First-principles data

HSE06 hybrid DFT predicts that PdPtAgAl [I4/mmm] (in the unit cell of PdPtAgGa) has a density of states N(E) averaged over approximately EF ± 0.2 eV of 0.217 states/eV per atom.
PET-MAD-S 1.6+D3(BJ) (machine-learned potential) predicts that In3Al2As5 [Imm2] has an average volume per atom of 25.7 A^3/atom.
SevenNet-l3i5 (machine-learned potential) predicts that NiAl2 [P-3m1] has an E_form of -0.31 eV/atom.
r2SCAN meta-GGA predicts that RbKAuAs [Ama2] (under 6 GPa) has a softest optical mode frequency at q = 0 (negative if unstable) of 51.29 cm⁻¹.
SevenNet-0 (machine-learned potential) predicts that MgBeZn2Se4 [P3m1] has a compression modulus of 59 GPa.
DFT (PBEsol) predicts that SrPt2GaAl [I-4m2] has a compression modulus of 103 GPa.
DFT-LDA predicts that Mg2HgS3 [Cc] has an electron effective mass m* of 0.21 mₑ.
HSEsol predicts that Co2Fe7 [P-31m] has a density of states N(E) averaged over approximately EF ± 0.2 eV of 0.888 states/eV per atom.
HSE06 hybrid DFT gives KLaS2 [R-3m] (-1.5% uniaxial strain along [1-100]) a calculated direct gap Eg,dir of 3.759 eV, an E(ε) − E(0) of 1.440 meV/atom and a uniaxial stress (+ tensile, − compressive) of -1.055 GPa.
PET-OMat-S (machine-learned potential) predicts that TiTa3Si2 [Fmm2] ((001)-plane biaxial strain: +0.5%) (remark: without LO-TO splitting) has an ω_max(Γ) of 413 cm⁻¹.
EAM (force field) predicts that WPdPt [Cmcm] has a softest optical mode frequency at q = 0 (negative if unstable) of 39.38 cm⁻¹.
DFT-LDA gives Ir2Si [Fm-3m] an E_form of -0.44 eV/atom.